Cs₂KRbPt₂C₄ (Cm, no. 8), -1% equibiaxial strain in (010)
functional: PET-OMat-S (machine-learned potential)
lowest zone-centre optic mode frequency (negative when imaginary): 27.21 cm^-1